calcium ferrite-type CaAl2O4 (space group Pnma), at 4 GPa | LC-ωPBE | theoretical band gap: 12.65 eV
orthorhombic tridymite (SiO<sub>2</sub>) (space group C222<sub>1</sub>) | DSH | theoretical band gap: 10.62 eV [measured: SiO2 (phase not stated): band gap 9.0 eV (300 K)]